First-principles data

When Nb substituting for Ta in TaIr (space group P4/mmm) (6.25% Nb) is calculated with r2SCAN, the lattice constant a is 2.869 Å, the lattice constant c is 3.846 Å, the mean distance from the doped site to its 12 nearest neighbours is 2.817 Å and the change in volume per atom is -0.007 %. When V2FePt3 (space group Cmmm) is calculated with r2SCAN (remark: not the ground state), the lattice constant a is 3.826 Å, the lattice constant b is 11.44 Å, the lattice constant c is 3.831 Å, the density is 14.71 g/cm³, the mean distance to the nearest neighbour is 2.675 Å and the shortest distance between two atoms is 2.647 Å. When Rb₂TeAt₆ (space group I4/m) is calculated with r2SCAN, the lattice constant a is 8.229 Å and the lattice constant c is 12.74 Å. We ran r2SCAN on TiCuAl (space group Amm2) and found that its lattice constant a is 8.066 Å, its lattice constant b is 5.056 Å and its lattice constant c is 8.534 Å. When WNi3 (space group Pm-3n) is calculated with r2SCAN, the lattice constant a is 4.549 Å. Measurements on NdCu2In (Fm-3m) find a = 6.735 Å (MnCu2Al type). When L21 NdCu₂In is calculated with PBEsol, the lattice constant a is 6.650 Å, the density is 8.722 g/cm³, the mean distance to the nearest neighbour is 2.880 Å and the shortest distance between two atoms is 2.880 Å. We ran r2SCAN on a sheet of Sn2GeS2Se4 and found that its lattice constant a is 3.709 Å, its lattice constant b is 19.28 Å and its height between the outermost atoms is 3.099 Å. When Pd2Te3 (space group R-3) is calculated with r2SCAN, the lattice constant a is 7.097 Å, the lattice constant c is 16.87 Å, the density is 8.065 g/cm³, the mean distance to the nearest neighbour is 2.719 Å and the shortest distance between two atoms is 2.711 Å. When Cu substituting for Ir in ZrIrRhIn (space group I-4m2) (1 in 8) is calculated with r2SCAN, the lattice constant a is 4.368 Å, the lattice constant c is 7.120 Å, the mean distance from the doped site to its 12 nearest neighbours is 2.905 Å and the change in volume per atom is -0.021 %. We ran r2SCAN on niobium-site bismuth in K₂NbSnO₆ (space group Fm3̄m) (1-in-4 replacement) and found that its lattice constant a is 8.125 Å, its mean distance from the doped site to its 6 nearest neighbours is 2.056 Å and its change in volume per atom is 1.544 %. We ran r2SCAN on selenium-site arsenic in TiSnS₃Se (space group Imm2) (1-in-6 replacement) and found that its lattice constant a is 6.852 Å, its lattice constant b is 7.665 Å, its lattice constant c is 10.61 Å, its mean distance from the doped site to its 4 nearest neighbours is 2.704 Å and its change in volume per atom is 1.097 %. We ran HSE06 on Te substituting for S in SrLa2S2F4 (space group I4/mmm) (1 in 8) and found that its lattice constant a is 4.083 Å, its lattice constant c is 19.97 Å, its mean distance from the doped site to its 9 nearest neighbours is 3.204 Å and its change in volume per atom is 2.384 %.